* InGaSb2 in Pmn2_1: r²SCAN+D3(BJ)-ATM average volume per atom 31.5 Å3/atom
* HfSnS4 in C2/m: PBE+D3(BJ) average volume per atom 22.3 Å3/atom
* TaNbN2 in C2: DFT-PBE average volume per atom 10.9 Å3/atom
* ZrHfN2 in P-6m2: DFT-PBEsol average volume per atom 11.6 Å3/atom
* FeNi3B4 in Amm2: DFT-PBEsol average volume per atom 7.8 Å3/atom
* CuAg3 in Pm-3m: r²SCAN+D3(BJ)-ATM average volume per atom 15.7 Å3/atom
* GeHfN2O in Cm: DFT-PBEsol average volume per atom 15.5 Å3/atom
* Ta2BP in R-3m: DFT-PBEsol average volume per atom 13.9 Å3/atom
* CuAgBr2 in P-4m2: DFT (LDA) average volume per atom 23.9 Å3/atom
* HfZrAs4 in Pmn2_1: DFT-PBEsol average volume per atom 18.5 Å3/atom
* BaCuRuAs2 in I-4m2: MACE-MPA-0 (machine-learned potential) average volume per atom 21.5 Å3/atom
* TaNbRu3Co3 in P4mm: DFT (r2SCAN) average volume per atom 13.2 Å3/atom
* Al4P2NAs in Pm: GFN1-xTB (tight binding) average volume per atom 19.2 Å3/atom
* Y2AlPbSi2 in P-1: AM05 average volume per atom 21.3 Å3/atom
* GaNbC2 in P6_3mc: DFT-PBE average volume per atom 13.9 Å3/atom
* Fe2CoNiAl4 in P4/mmm: PET-OMat-S (machine-learned potential) average volume per atom 11.7 Å3/atom